DFT results

* Hf2N2Te (C2/c): DFT-r2SCAN theoretical density 9.07 g/cm3, formation energy with respect to competing phases -44 meV per atom, atomization energy per atom 6.57 eV atom⁻¹
* monoclinic CsGeH3 (P21/m): G0W0 from r2SCAN, before the exciton one-shot GW bandgap before subtracting the exciton binding energy 4.41 eV